Computed values

trigonal tantalum vanadium gallium carbide (TaV3Ga2C2) (space group P3m1) by HISS => computed E_gap 0.00 eV
tetragonal gold (space group I4/mmm) by N12 => computed E_gap 0.00 eV; vs expt.: Au (phase not stated): band gap = 0 eV (a metal, no gap)